According to r2SCAN+rVV10, the rocksalt HgTe (210) surface (terminated by a half-occupied layer of HgTe, with HgTe beneath) has a surface energy of 0.48 J/m².
According to r²SCAN, the stannite Cu₂ZnSnS₄ (101) surface (terminated by a half-occupied layer of Zn, with S beneath, from the bulk band edges) has an ionization potential of 5.06 eV. When Cu2ZnSnS4 (I-4) is measured, the ionisation energy is 5.28 eV (single crystal, XPS).
According to HSE, the complex formed by N incorporated on the O sublattice and N incorporated on the O sublattice (N_{O}–N_{O}) in rutile SnO₂ has a transition level above valence band (+3/+2) of 1.60 eV, a transition level below conduction band (+3/+2) of 1.24 eV, a transition level above valence band (+2/0) of 1.96 eV, a transition level below conduction band (+2/0) of 0.88 eV, a transition level above valence band (0/-1) of 2.40 eV and a transition level below conduction band (0/-1) of 0.44 eV.
At the r²SCAN level, GdYO₃ (gadolinium yttrium oxide) (space group Pnma, orthorhombic) shows a nearest neighbours (Y–O) of 2.21 Å and a nearest neighbours (Gd–O) of 2.24 Å.
At the r2SCAN+rVV10 with HSE06 band edges level, F on S's site in delta-GeS2 (space group I41/acd) (site 16d at 0 0.25 0.01) shows a transition level above valence band (+1/0) of 1.64 eV, a transition level below conduction band (+1/0) of 1.71 eV, a transition level above valence band (0/-1) of 2.02 eV and a transition level below conduction band (0/-1) of 1.33 eV.
According to HSE, the complex formed by As incorporated on the Si sublattice and a Si-site vacancy (As_{Si}–V_{Si}) in 4H-SiC (remark: As_Si–v_Si(0) can rearrange into a lower defect; As_Si–v_Si can rearrange into a lower defect; another spin is within 0.1 eV) has a net spin moment (charge 0) of 3 μB.
At the r²SCAN level, Ga₂Ti₇O₆ (gallium titanium oxide) (space group C2/m, monoclinic) shows a nearest neighbours (Ti–O) of 1.91 Å and a nearest neighbours (Ga–Ti) of 2.63 Å.
According to r²SCAN, the ordered ZnSe₀.₂S₀.₈ (001) surface (space group I-4m2, tetragonal) (terminated by a half-occupied layer of Zn, with Se beneath, from the bulk band edges) has an electron affinity of 3.23 eV.
At the r2SCAN+rVV10 level, ZrTeSeS (space group P2₁/m, monoclinic) shows a nearest neighbours (Te–Se) of 2.57 Å and a nearest neighbours (Zr–S) of 2.60 Å.
According to r²SCAN, a random solid solution of V₀.₇₅Mn₀.₂₅B₂ (space group P6/mmm, hexagonal) has a mixing energy of 18.1 meV/atom, an interaction parameter of 0.289 eV per shared site, a density of 5.21 g/cm³ and a volume above Vegard's law of 0.3 %.
According to r²SCAN, the rocksalt NaH (210) surface (NaH-terminated, with NaH beneath) has an outer atoms move out from slab middle (H) of 0.01 Å and an outer atoms move out from slab middle (Na) of -0.05 Å.
According to r²SCAN, the (0001) surface of SrAl2H2 (space group P-3m1) (ending in half a plane of Sr over H) has an outer atoms move out from slab middle (Sr) of -0.51 Å.